Computed values

| compound | case | method | remark | result |
|---|---|---|---|---|
| Ge(100)-(2×1) surface with every dimer terminated by one H per atom, loaded with 0.8 HF/nm² | reaction HF(g) → HF(surface, split or whole), 1.28 nm² surface cell | HSE06//r²SCAN+rVV10 | r2SCAN+rVV10 missed its lab check on metals; a rebuilt layer, which a real surface needn't reach | average ΔE of reaction over the coverage range from zero to the present coverage -0.11 eV |
| initially clean GaAs(110) after adsorption of 17.7 O atoms per nm² | reaction 1/2 O2(g) → O(surface), 1.35 nm² surface cell | rev-vdW-DF2//r²SCAN+rVV10 | r2SCAN+rVV10 missed its lab check on metals; a rebuilt layer, which a real surface needn't reach | average ΔE of reaction over the coverage range from zero to the present coverage -2.38 eV; mean reaction energy between 13.3 nm⁻² and this coverage -2.17 eV |
| hydroxylated m-ZrO$_2$(001) [7.5 bridging OH nm⁻², 0.9 OH nm⁻² → Br] | reaction OH(surface) + HBr(g) → Br(surface) + H2O(g), 1.07 nm² surface cell | r²SCAN+rVV10 | not checked against measurements | average ΔE of reaction over the coverage range from zero to the present coverage 0.02 eV |
| HF-adsorbed rutile GeO$_2$(110) (surface density 2.8 HF nm⁻², no preadsorbed species) | reaction HF(g) → HF(surface, split or whole), 1.07 nm² surface cell | RPBE//r²SCAN+rVV10 | not checked against measurements; sensitive to the slab's thickness | average ΔE of reaction over the coverage range from zero to the present coverage -1.06 eV; mean reaction energy between 1.9 nm⁻² and this coverage -1.01 eV |
| initially bare Au(111), after adsorbing 6.9 Cl per nm² | reaction HCl(g) → Cl(surface) + 1/2 H2(g), 0.87 nm² cell | r²SCAN+rVV10 | this method missed its lab check; a rebuilt layer, which a real surface needn't reach | average ΔE of reaction over the coverage range from zero to the present coverage -0.24 eV |
| reconstructed hydroxylated tetragonal SrTiO$_3$(001), SrO-terminated, with OH bridging two Sr and lattice OH, after replacing 5.0 OH per nm² by F | reaction OH(surface) + HF(g) → F(surface) + H2O(g), 1.21 nm² surface cell | RPBE//r²SCAN+rVV10 | not checked against measurements | average ΔE of reaction over the coverage range from zero to the present coverage -0.76 eV; mean reaction energy between 3.3 nm⁻² and this coverage -0.67 eV |
| HBr-adsorbed rutile SnO$_2$(110) (surface density 3.1 HBr nm⁻², no preadsorbed species) | reaction HBr(g) → HBr(surface, split or whole), 1.29 nm² surface cell | rev-vdW-DF2//r²SCAN+rVV10 | not checked against measurements; sensitive to the slab's thickness | average ΔE of reaction over the coverage range from zero to the present coverage -2.12 eV; mean reaction energy between 2.3 nm⁻² and this coverage -1.77 eV |
| initially bare Rh(111), after adsorbing 1.3 Cl per nm² | reaction HCl(g) → Cl(surface) + 1/2 H2(g), 0.75 nm² cell | r²SCAN+rVV10 | this method missed its lab check; its electronic state is in doubt; r2SCAN+rVV10's magnetism here may be an artefact | average ΔE of reaction over the coverage range from zero to the present coverage -1.48 eV |